r2SCAN meta-GGA gives the (101) surface of V8Mo (space group I4/mmm) (5.6 Å film) a density of states within about 0.2 eV of the Fermi level of 1.319 states/eV per atom.